First-principles data

When the reaction MoCpCl2* → MoCpCl* + Cl* on Mo(110) is calculated with r²SCAN+rVV10//rev-vdW-DF2 (remark: this method puts whole depositions too far uphill), the reaction energy (each species adsorbed separately) is -0.75 eV. When the reaction cyclo[C(CH)CHCHCHCH]* + O* → cyclo[C(C)CHCHCHCH]* + OH* on Ru(0001) is calculated with rev-vdW-DF2 (remark: not checked against measurements), the reaction energy (each species adsorbed separately) is 0.46 eV.